Calculated properties

compound  theory  remark  result
the reaction BC* → B* + C* on Al-terminated Al3Ti(110)  rev-vdW-DF2  the saddle has no imaginary mode on a rigid slab; the surface itself rearranges  stretched B-C bond length in the TS geometry (bond breaking) 3.04 Å; net QTAIM charge on the adsorbate in the transition state -4.31 e; zero-point energy contribution to the forward activation barrier -0.03 eV
formation of adsorbed carbon and boron atoms from BC adsorbed on Ir(211)  rev-vdW-DF2  -  stretched B-C bond length in the TS geometry (bond breaking) 2.50 Å; magnitude of the imaginary vibrational wavenumber at the saddle point, slab kept rigid 169 cm-1; net QTAIM charge on the adsorbate in the transition state -0.02 e; zero-point energy contribution to the forward activation barrier -0.03 eV